First-principles data

r2SCAN run on KPdF5 (P2_12_12_1) finished: shear modulus = 11 GPa, Young's modulus = 29 GPa
r2SCAN run on HfBi (P2_13) finished: formation energy = -0.23 eV per atom
r2SCAN run on Na4GaVO4 (R-3m) finished: ratio of the second-greatest to the greatest of the three principal plasma energies = 0.83, share of sunlight that a flat surface absorbs = 50 %, transmittance of daylight through a film 10 nm thick = 95 %, plasmonic quality −ε1/ε2 at 633 nm = 0.00, reflectance at 633 nm = 58 %, mean ε2 of the transitions between bands from 800 to 2500 nm = 2.4
r2SCAN+rVV10 run on ScHf2Ti3CuTe2 (Amm2) finished: density = 8.39 g/cm³, energy above competing phases = 60 meV/atom, cohesive energy = 5.11 eV/atom, states at Fermi level = 0.74 per eV per atom
r2SCAN run on YAH (YAlO3) finished: shear modulus = 90 GPa, Young's modulus = 233 GPa
HSE06 run on In3Ga3TeSe5Cl6 (P-1) finished: volume = 30.8 Å³ per atom
r2SCAN+rVV10 run on Sn5As2Te2 (0001) (P-3m1) finished: surface energy = 0.50 J/m²
r2SCAN run on CaGeN2 (Pca21) finished: volume = 13.5 Å³ per atom
strained cells' levels (r2SCAN, without spin-orbit coupling) run on Se2S (C2), temperature: 900, bands: hse06, carriers: electrons, doping: 19 finished: electrons' deformation potential = 3.6 eV
r2SCAN run on HfZr2TiPt4 (Pm) finished: magnetic moment = 0.00 μB per atom
HSE06, with r2SCAN's spin-orbit correction run on cadmoselite (CdSe) finished: theoretical band gap in the photodiode = 1.47 eV
HSE06 run on Cs2AgAlBr6 (Fm-3m) finished: theoretical band gap = 2.47 eV
r2SCAN+rVV10 run on MgBe4Se5 (530) (Cmc2_1) finished: surface energy = 0.59 J/m²
Boltzmann equation in PET-OMat, on a structure that the potential relaxed and DFT didn't run on Mg2Mn3F10 (C2/m), temperature: 300 finished: share of the lattice thermal conductivity that is tunnelling between modes at 300 K by the Boltzmann equation in a learned potential = 11.08 %, share of the heat-carrying phonons' scattering that is by four-phonon collisions at 300 K by the Boltzmann equation in a learned potential = 9.6 %, free path beyond which half of the heat is carried at 300 K by the Boltzmann equation in a learned potential = 14.5 nm, lattice thermal conductivity along a at 300 K by the Boltzmann equation in a learned potential = 4.23 W/(m K), lattice thermal conductivity along b at 300 K by the Boltzmann equation in a learned potential = 8.51 W/(m K), lattice thermal conductivity along c at 300 K by the Boltzmann equation in a learned potential = 4.39 W/(m K)
r2SCAN run on Nb6IrSi (311) (F4_132) finished: surface energy = 2.54 J/m²
r2SCAN run on SiTe2 (Pna21) finished: shear modulus = 12 GPa, Young's modulus = 29 GPa